Crystal; Case; Method; Remark; Energy relative to the monoclinic film [meV per formula unit]
Si-doped tetragonal Hf0.5Zr0.5O2 (P42/nmc) with 6.25% of the cation sites substituted; clamped to the polar phase's (111) plane at +1% biaxial strain, in its own lowest orientation, one quasi-random Hf15Zr15Si2O64 cell; r2SCAN meta-GGA; "the same calculation in r2SCAN+rVV10 missed its lab check; the monoclinic phase is strongly distorted; the tetragonal cell is distorted, and is tetragonal only on average"; -52.7